DFT results

Formula  Space group  System  Functional  Remark  Defect formation energy E^f for a mid-gap Fermi level [eV]
β-mercury(II) sulfide  -  La incorporated on the Hg sublattice, in the growth that favours it most  r²SCAN+rVV10 with HSE06 band edges  -  0.69
elpasolite Cs₂NaErCl₆  -  Er antisite on the Na site, in the growth that favours it most  r²SCAN+rVV10 with HSE06 band edges  -  -1.96
BeZnSn₂As₄  I4̄  Sb incorporated on the Sn sublattice, site 2d at 0 0.5 0.75, in the growth that favours it most  r²SCAN with HSE06 band edges  -  0.73
1T-hafnium(IV) selenide  -  Sm incorporated on the Hf sublattice, in the growth that favours it most  r²SCAN+rVV10 with HSE06 band edges  -  0.84
ordered Mg₀.₂₅Zn₀.₇₅O  Pmn2₁  Tm incorporated on the Zn sublattice, site 4b at 0.25 0.33 0.5, in the growth that favours it most  r²SCAN with HSE06 band edges  -  -0.09
CuCdAlTe₃  Cm  Mg incorporated on the Cu sublattice, in the growth that favours it most  r²SCAN+rVV10 with HSE06 band edges  -  0.72
octalithium plumbate  R3̄  Al incorporated on the Pb sublattice, in the growth that favours it most  r²SCAN with HSE06 band edges  further charges may be stable  1.64
Cd3ZnSe4  P-43m  F on Se's site, in the growth that favours it most  r²SCAN+rVV10 with HSE06 band edges  -  0.85
α-Si3N4  P31c  interstitial Cr, in the growth that favours it most  r²SCAN with HSE06 band edges  further charges may be stable  2.76
Bi₂Se₂S  R3m  N incorporated on the S sublattice, in the growth that favours it most  r²SCAN+rVV10 with HSE06 band edges  -  2.93
H-type lanthanum pyrosilicate  P1̄  Cl incorporated on the O sublattice, site 2i at 0.06 0.98 0.15, in the growth that favours it most  r²SCAN with HSE06 band edges  -  1.06
ordered Hf₀.₈₇₅Zr₀.₁₂₅O₂  P1  Hf self-interstitial, in the growth that favours it most  r²SCAN with HSE06 band edges  -  1.77
KNdS₂  R3̄m  F incorporated on the S sublattice, in the growth that favours it most  r²SCAN+rVV10 with HSE06 band edges  -  -0.39
spinel CdSc₂Se₄  -  Sc antisite on the Cd site, in the growth that favours it most  r²SCAN+rVV10 with HSE06 band edges  -  0.11
Ag2CdGeTeSe3  Cm  Se on Te's site, in the growth that favours it most  r²SCAN+rVV10 with HSE06 band edges  -  -0.08
lead zirconate titanate 50/50  R3m  Cl incorporated on the O sublattice, site 9b at 0.17 0.83 0.29, in the growth that favours it most  r²SCAN with HSE06 band edges  further charges may be stable  2.03
sinoite (disilicon dinitride oxide)  -  Ti incorporated on the Si sublattice, in the growth that favours it most  r²SCAN with HSE06 band edges  -  1.42
majindeite (Mg₂Mo₃O₈)  -  Mg self-interstitial, in the growth that favours it most  r²SCAN with HSE06 band edges  further charges may be stable  0.78
Be₂PN₃  Cmc2₁  S incorporated on the N sublattice, site 8b at 0.16 0.17 0.38, in the growth that favours it most  r²SCAN with HSE06 band edges  -  3.02
ZnGa2Se4  P-42m  Co on Zn's site, in the growth that favours it most  r²SCAN with HSE06 band edges  further charges may be stable  -0.02
AgCuCdSiTe₄  I4̄  Ag antisite on the Cd site, in the growth that favours it most  r²SCAN+rVV10 with HSE06 band edges  -  -0.12
trirutile-type magnesium ditantalate  -  O self-interstitial, in the growth that favours it most  r²SCAN with HSE06 band edges  further charges may be stable  2.88
NbS3  P21/c  N on S's site, site 4e at 0.13 0.07 0.92, in the growth that favours it most  r²SCAN+rVV10 with HSE06 band edges  -  1.93
ordered Ga₀.₅Al₀.₅N  Pmc2₁  Si incorporated on the Ga sublattice, in the growth that favours it most  r²SCAN with HSE06 band edges  -  -0.32
ScSbSe₃  P2₁/m  Sn incorporated on the Sb sublattice, in the growth that favours it most  r²SCAN+rVV10 with HSE06 band edges  -  -0.18
indium sesquiselenide  Cc  N incorporated on the Se sublattice, site 4a at 0.14 0.27 0.9, in the growth that favours it most  r²SCAN+rVV10 with HSE06 band edges  further charges may be stable  2.76
4H-SiC  P63mc  B on Si's site, site 2b at 1/3 2/3 0.25, in the growth that favours it most  r²SCAN with HSE06 band edges  -  1.36
tin monotelluride  Pnma  Nd incorporated on the Sn sublattice, in the growth that favours it most  r²SCAN+rVV10 with HSE06 band edges  -  0.37
wurtzite-stannite copper cadmium tin sulphide  -  Cu antisite on the Cd site, in the growth that favours it most  r²SCAN with HSE06 band edges  -  0.36
(pentafluorophenyl)silver(I)  Cmcm  vacant C site, site 4c at 0 0.4 0.25, in the growth that favours it most  r²SCAN+rVV10 with HSE06 band edges  further charges may be stable  2.45
Mg₂ZnSeS₂  Cmc2₁  F incorporated on the S sublattice, in the growth that favours it most  r²SCAN with HSE06 band edges  further charges may be stable  1.12
AgCuGa2Se4  I-4  Cu on Ag's site, in the growth that favours it most  r²SCAN with HSE06 band edges  -  -0.03